Compound & Case & Method & Remark & Result \\
\hline
a bilayer of H-WSTe (S-W-Te from the bottom) with its upper layer shifted 5/12 of the cell's long diagonal from AbA AcA stacking & sites lettered from the bottom, anions in capitals, AbA BaB is at 1/3 & r2SCAN+rVV10 & not checked against measurements; rough, as the gap is nearly or fully closed & total energy referenced to the AbA BaB-stacked structure 11.54 meV per unit cell; vertical distance between the nearest atomic planes of adjacent layers 3.390 Å; potential step (top vacuum minus bottom vacuum) 2723.0 mV \\
a bilayer of H-WSeTe (Se-W-Te from the bottom) midway between AbA BaB and AbA CbC stacking & sites lettered from the bottom, anions in capitals & HSE06-D3(BJ) on r2SCAN+rVV10 geometries & not checked against measurements; sensitive to the layer spacing, which this method didn't relax & total energy referenced to the AbA BaB-stacked structure 54.93 meV per unit cell \\
bilayer of H-MoSTe (S-Mo-Te from the bottom) midway between AbA BaB and AbA CbC stacking & sites lettered from the bottom, anions in capitals & r2SCAN+rVV10 & not checked against measurements; rough, as the gap is nearly or fully closed & total energy referenced to the AbA BaB-stacked structure 24.51 meV per unit cell; vertical distance between the nearest atomic planes of adjacent layers 3.444 Å; potential step (top vacuum minus bottom vacuum) 2602.6 mV \\
bilayer of H-MoSeTe (Se-Mo-Te from the bottom) on H-MoSeTe (Te-Mo-Se from the bottom) in AbA AcA stacking & sites lettered from the bottom, anions in capitals & r2SCAN+rVV10 & not checked against measurements & total energy referenced to the AbA BaB-stacked structure 80.12 meV per unit cell; vertical distance between the nearest atomic planes of adjacent layers 3.809 Å \\